MnWSrP$_2$ (I-4m2, no. 119) was studied in r2SCAN meta-GGA, where its real part ε$_1$ of the complex permittivity for 633 nm light equals 6.0 and its ε$_2$ at 633 nm equals 13.

In$_2$NiS$_4$ (Imma, no. 74) was studied in r2SCAN meta-GGA, where its mean net atomic charge of Ni from Bader analysis equals 0.91 e, its mean net atomic charge of In from Bader analysis equals 1.40 e and its mean net atomic charge of S from Bader analysis equals -0.93 e.

AuKC$_2$ (P4/mmm, no. 123) was studied in r2SCAN meta-GGA, where its energy above the hull (EAH) equals 310 meV/atom, its crystal binding energy relative to isolated atoms equals 4.75 eV/atom, its density ρ equals 4.60 g cm⁻³ and its E$_{form}$ (SOC) equals 0.123 eV/atom.

Within r2SCAN meta-GGA, MgTi4S8 (C2/m) is found to have a worst-axis ρ$_{0λ}$ of 214 ×10⁻¹⁶ Ω m².

Ti6BSe2 (P-62m) was studied in r2SCAN meta-GGA, where its free-carrier plasma frequency equals 2.22 eV, its rms band velocity at the Fermi level equals 1.92 ×10⁵ m/s, its product of electrical resistivity ρ and carrier mean free path λ equals 20.6 ×10⁻¹⁶ Ω m², its lowest plasma frequency ω$_p$ equals 1.89 eV, its maximum plasma frequency equals 2.37 eV and its ρ × λ (best axis) equals 18.2 ×10⁻¹⁶ Ω m².

RbPuO$_5$As (C2/c, no. 15) was studied in r2SCAN meta-GGA, where its m$_e$* along c equals 1.4 m0.

Within r2SCAN meta-GGA, Fe$_3$Mn (P6$_3$/mmc, no. 194) is found to have a mean net atomic charge of Mn from Bader analysis of 0.43 e and a mean net atomic charge of Fe from Bader analysis of -0.14 e.

Within r2SCAN meta-GGA, GaRuSc (P-62m, no. 189) is found to have a CIELAB lightness L* of 77, an a* coordinate in CIELAB color space of 2, a CIELAB b* (+ yellow, − blue) of 0.00 and a chroma (C*$_{ab}$) of 2.

Within r2SCAN meta-GGA, CuNi$_4$Ba$_2$Si$_4$ (C2/m, no. 12) is found to have an unsigned quadrupole coupling constant (QCC) of Cu of 14.7 MHz and a highest nuclear quadrupole resonance frequency of copper of 8.10 MHz.

Within r²SCAN+rVV10, Cs2CuCmBr6 (Fm-3m) is found to have an average volume per atom of 33.0 Å³/atom.

Within r2SCAN meta-GGA, IrAl4Ge (I41/amd) is found to have an average volume per atom of 17.6 Å³/atom.

Within HSE06 hybrid DFT, ZnBaO$_2$ (Cmcm, no. 63) is found to have a calculated band gap of 3.87 eV.

InIrSe3 (C2/m) was studied in r²SCAN+rVV10, where its calculated smallest direct band-gap energy E$_g$,dir equals 0.42 eV and its calculated E$_{gap}$ with SO coupling equals 0.35 eV.

PtAu2In6 (Immm) was studied in r2SCAN meta-GGA, where its n(In 5p) per atom summed over filled states equals 2.0 and its E$_F$-referenced center of mass of the occupied In 5p partial DOS equals -3.60 eV.

Mo$_3$SeCl$_7$ (Cm, no. 8) was studied in r²SCAN+U+rVV10, where its density of states effective mass of holes equals 13 m0, its 300 K effective density of valence-band states N$_V$ equals 1.2e+21 cm⁻³ and its valence-band separation E$_{v1}$ − E$_{v2}$ within the VBM spin channel equals 0.03 eV.

Within r²SCAN+rVV10, BaHg3Sb (I4mm) is found to have a bare intraband plasma frequency ħω_p of 3.50 eV, a lowest principal unscreened plasma frequency of 2.80 eV, a position of the lowest plasmon resonance of 9.50 eV, an absorptance averaged over the solar spectrum in the opaque limit of 47 %, a daylight transmission at 10 nm thickness of 21 % and a hyperbolic spectral bandwidth Δ(ħω) of 0.10 eV.

Within r2SCAN meta-GGA, SnYLa$_2$C (P4/mmm, no. 123) is found to have a calculated E$_{gap}$ with SO coupling of 0.00 eV.

Within r²SCAN shifted to the HSE06 gap, YSeS (Immm, no. 71) is found to have a refractive index along the a axis at 589 nm of 2.70, a refractive index at 589 nm for light polarized along b of 3.15 and a c-axis refractive index at 589 nm of 2.62.

Within r2SCAN meta-GGA, Sr$_3$H$_5$At (Cmcm, no. 63) is found to have a splitting of the top two valence bands of 0.36 eV.

NbNa$_2$PN$_4$ (I-4, no. 82) was studied in r²SCAN+SOC, where its r2SCAN-calculated gap including spin-orbit effects equals 2.76 eV.

Within r2SCAN meta-GGA, Al$_{11}$NiTi$_4$ (P4mm, no. 99) is found to have a mean Bader atomic volume of titanium of 11.9 Å3, a mean Bader atomic volume of nickel of 17.9 Å3 and a mean Bader atomic volume of aluminum of 16.2 Å3.

Pr$_4$O$_4$S$_3$ (Amm2, no. 38) was studied in r2SCAN meta-GGA, where its density of states effective mass for electrons equals 0.83 m0, its effective density of states for electrons at T = 300 K equals 1.9e+19 cm⁻³, its energy separation to the next conduction band equals 0.84 eV, its m$_h$* equals 1.3 m0, its density of states effective mass of holes equals 1.8 m0 and its 300 K effective density of valence-band states N$_V$ equals 5.9e+19 cm⁻³.

Within r²SCAN shifted to the HSE06 gap, SrZnV2O7 (P21/c) is found to have a refractive index at 589 nm at 11° to the c axis of 1.99, a n (λ = 589 nm, E at 16° to a) of 2.08 and a refractive index at 589 nm for light polarized along b of 2.14.

SnCuSm (P6$_3$/mmc, no. 194) was studied in r2SCAN meta-GGA, where its free-carrier plasma frequency equals 2.82 eV, its rms band velocity at the Fermi level equals 5.29 ×10⁵ m/s, its product of electrical resistivity ρ and carrier mean free path λ equals 35.1 ×10⁻¹⁶ Ω m², its lowest plasma frequency ω$_p$ equals 1.99 eV, its maximum plasma frequency equals 3.16 eV and its ρ × λ (best axis) equals 29.5 ×10⁻¹⁶ Ω m².